First-principles data

1. amorphous In-Ga-Zn oxide (In:Ga:Zn = 3:1:2), Zn atom (bonded to 4 O at 1.94 to 2.06 Å), defect-free, quenched sample 6: r²SCAN (remark: such values missed their lab check; a learned potential made the glass) QCC C_Q for Zn-67 13.4 MHz, EFG tensor asymmetry 0.29
2. a-InGaZnO4 cooled at a rate of 3 × 10¹² K/s, Zn atom (bonded to 4 O; 3.17 Å from the defect) at an O vacancy holding one H (charge +1; as H on metal; the missing O was bonded to 1 In, 1 Ga and 2 Zn; nearest metals Zn at 1.7 Å, Zn at 1.8 Å, Ga at 2.1 Å, In at 3.0 Å and Zn at 3.2 Å): LAK on r2SCAN geometries (remark: such values missed their lab check; a learned potential made the glass; includes a lasting rearrangement of the glass) QCC C_Q for Zn-67 20.1 MHz
3. a-In–Ga–Zn–O with cation ratio In:Ga:Zn = 1:2:1, Zn atom (bonded to 4 O; to 5 O without the defect; 3.36 Å from the defect) at an O vacancy (charge 0; the missing O was bonded to 1 In and 2 Ga; nearest metals In at 1.6 Å, Ga at 1.7 Å, Ga at 2.9 Å, In at 3.1 Å and Zn at 3.4 Å): r²SCAN (remark: such values missed their lab check; a learned potential made the glass; includes a lasting rearrangement of the glass; the sign means little, as η is near 1) QCC C_Q for Zn-67 35.0 MHz, EFG tensor asymmetry 0.90
4. a-In–Ga–Zn–O with cation ratio In:Ga:Zn = 1:1:4, Zn atom (bonded to 5 O at 2.02 to 2.33 Å), defect-free, quenched sample 1: r²SCAN (remark: such values missed their lab check; a learned potential made the glass) QCC C_Q for Zn-67 8.1 MHz, EFG tensor asymmetry 0.29